Calculated properties

amorphous InGaZnO4 of low density (5.24 g/cm³), Ga atom (with a share of the trapped electrons; neighbours O at 1.88, 1.91 and 1.93 Å; nearest metal Zn at 2.51 Å; 1.46 Å from the defect) at an O vacancy (charge 0; the missing O was bonded to 1 In, 1 Ga and 1 Zn; nearest metals Ga at 1.5 Å, Zn at 1.7 Å, In at 2.3 Å, Zn at 3.0 Å and Zn at 3.2 Å) by r²SCAN (remark: a learned potential made the glass; the structure isn't a minimum in HSE06) => change in atomic-sphere s occupancy Δns (same atom, with the defect minus without) 0.11